{"compound": "orthorhombic Ag6Cu3Al5Sn intermetallic", "space_group": "#42", "method": "rVV10", "volume per atom [Å³/atom]": 17.0}